formula & symmetry & functional & result \\
\hline
LuRb$_{3}$Sb$_{2}$O$_{6}$ & No. 164 & r²SCAN & formation energy relative to the convex hull 0.0 meV atom⁻¹; cohesion energy 4.53 eV/atom; volumetric mass density 5.39 g/cm3; formation energy per atom including spin-orbit coupling -2.135 eV/atom \\
BiGa$_{3}$Au$_{4}$Ba$_{2}$ & No. 115 & r²SCAN & unscreened free-electron (Drude) plasma energy 3.71 eV; lowest bare plasma energy over all polarisations 2.43 eV; lowest-energy plasmon 10.84 eV; −ε$_{1}$/ε$_{2}$ at 633 nm 0.44; solar absorptance α$_{s}$ (opaque) 37 %; visible light transmittance of a 10 nm film 26 % \\
Sn$_{2}$Ni$_{5}$Sr & No. 71 & r²SCAN & Sr-4d N(E$_{F}$) per eV per Sr atom 0.44; Ni-3d N(E$_{F}$) per eV per Ni atom 0.93; Sn-5s N(E$_{F}$) per eV per Sn atom 0.056; Sn-5p N(E$_{F}$) per eV per Sn atom 0.57 \\
HgK$_{3}$Cs$_{3}$Cl$_{8}$ & No. 166 & r2SCAN+rVV10 & basal-plane hole effective mass 19 mₑ \\
TiCaTlBr$_{6}$ & No. 15 & r2SCAN+U+rVV10 shifted to the HSE06 gap & n(0) 1.93; ε$_{∞}$ 3.71; refractive index at 589 nm 2.00; double refraction at long wavelengths 0.023; Δn(589 nm) 0.030; direct absorption onset at α = 1 μm⁻¹ 2.61 eV \\
CuSbS$_{2}$ & No. 9 & r²SCAN & Cu 3d electron count per atom (filled states) 9.7; mean energy of the filled copper 3d states measured from the valence band edge -1.80 eV; Sb 5s electron count per atom (filled states) 1.8; mean energy of the filled antimony 5s states measured from the valence band edge -8.97 eV; Sb 5p electron count per atom (filled states) 2.5; S 3p electron count per atom (filled states) 4.7 \\
SnPdGe & No. 216 & r²SCAN & bulk modulus B$_{0}$ 100 GPa \\
Co$_{2}$NaF$_{5}$ & No. 63 & r2SCAN+U & relative change in magnetic moment per unit volumetric strain, (dM/M)/(dV/V) 0.05; bulk modulus 73.6 GPa \\